Computed values

We ran r2SCAN on AuCu3-type YTl3 [Pm-3m] and found that its plasma frequency is 6.51 eV, its r.m.s. Fermi speed is 9.47 ×10⁵ m/s and its product of resistivity and mean free path is 11.8 ×10⁻¹⁶ Ω m².
We ran r2SCAN on Ni6PtB3 (nickel platinum boride) [P21/m] and found that its plasma frequency is 3.23 eV, its r.m.s. Fermi speed is 2.83 ×10⁵ m/s, its product of resistivity and mean free path is 14.4 ×10⁻¹⁶ Ω m², its lowest free-carrier plasma energy is 2.91 eV, its largest intraband plasma frequency is 3.55 eV and its resistivity × MFP along the best axis is 11.9 ×10⁻¹⁶ Ω m².
When Ba8PdAu3 intermetallic [R-3m] is calculated with r2SCAN+rVV10, the plasma frequency is 2.37 eV, the r.m.s. Fermi speed is 3.51 ×10⁵ m/s, the product of resistivity and mean free path is 32.8 ×10⁻¹⁶ Ω m², the lowest free-carrier plasma energy is 2.33 eV, the largest intraband plasma frequency is 2.38 eV and the resistivity × MFP along the best axis is 32.5 ×10⁻¹⁶ Ω m².
We ran r2SCAN on Pd2InBi [Pbcm] and found that its plasma frequency is 4.56 eV, its r.m.s. Fermi speed is 6.61 ×10⁵ m/s, its product of resistivity and mean free path is 17.0 ×10⁻¹⁶ Ω m², its lowest free-carrier plasma energy is 4.35 eV, its largest intraband plasma frequency is 4.74 eV and its resistivity × MFP along the best axis is 16.2 ×10⁻¹⁶ Ω m².
When Ba5Al intermetallic [P4/mmm] is calculated with r2SCAN, the plasma frequency is 1.67 eV, the r.m.s. Fermi speed is 3.76 ×10⁵ m/s, the product of resistivity and mean free path is 74.6 ×10⁻¹⁶ Ω m², the lowest free-carrier plasma energy is 0.12 eV, the largest intraband plasma frequency is 2.04 eV and the resistivity × MFP along the best axis is 49.9 ×10⁻¹⁶ Ω m².
When Mg2NbRh5B2 (magnesium niobium rhodium boride) [P4/mbm] is calculated with r2SCAN, the plasma frequency is 2.87 eV, the r.m.s. Fermi speed is 3.46 ×10⁵ m/s, the product of resistivity and mean free path is 25.4 ×10⁻¹⁶ Ω m², the lowest free-carrier plasma energy is 2.71 eV, the largest intraband plasma frequency is 2.95 eV and the resistivity × MFP along the best axis is 20.2 ×10⁻¹⁶ Ω m².
We ran r2SCAN on Y5GeAs4 [I4/m] and found that its plasma frequency is 2.82 eV, its r.m.s. Fermi speed is 4.48 ×10⁵ m/s, its product of resistivity and mean free path is 31.0 ×10⁻¹⁶ Ω m², its lowest free-carrier plasma energy is 2.58 eV, its largest intraband plasma frequency is 3.26 eV and its resistivity × MFP along the best axis is 22.8 ×10⁻¹⁶ Ω m².
We ran r2SCAN on Ca3RhP2 (calcium rhodium phosphide) [Pnma] and found that its plasma frequency is 2.07 eV, its r.m.s. Fermi speed is 3.49 ×10⁵ m/s, its product of resistivity and mean free path is 41.7 ×10⁻¹⁶ Ω m², its lowest free-carrier plasma energy is 0.54 eV, its largest intraband plasma frequency is 3.45 eV and its resistivity × MFP along the best axis is 15.7 ×10⁻¹⁶ Ω m².
When Ag5Au4Sn intermetallic [P-1] is calculated with r2SCAN, the plasma frequency is 6.35 eV, the r.m.s. Fermi speed is 9.98 ×10⁵ m/s, the product of resistivity and mean free path is 12.9 ×10⁻¹⁶ Ω m², the lowest free-carrier plasma energy is 5.79 eV, the largest intraband plasma frequency is 6.77 eV and the resistivity × MFP along the best axis is 11.4 ×10⁻¹⁶ Ω m².
We ran r2SCAN on NiGe2 [Cmce] and found that its plasma frequency is 5.18 eV, its r.m.s. Fermi speed is 6.47 ×10⁵ m/s, its product of resistivity and mean free path is 12.9 ×10⁻¹⁶ Ω m², its lowest free-carrier plasma energy is 3.59 eV, its largest intraband plasma frequency is 5.90 eV and its resistivity × MFP along the best axis is 10.6 ×10⁻¹⁶ Ω m².
We ran r2SCAN on MoPd6In intermetallic [P4/mmm] and found that its plasma frequency is 2.75 eV, its r.m.s. Fermi speed is 3.21 ×10⁵ m/s, its product of resistivity and mean free path is 23.0 ×10⁻¹⁶ Ω m², its lowest free-carrier plasma energy is 1.96 eV, its largest intraband plasma frequency is 3.07 eV and its resistivity × MFP along the best axis is 18.2 ×10⁻¹⁶ Ω m².
When Cr [Im-3m] is calculated with r2SCAN, the plasma frequency is 1.98 eV, the r.m.s. Fermi speed is 4.31 ×10⁵ m/s and the product of resistivity and mean free path is 57.3 ×10⁻¹⁶ Ω m².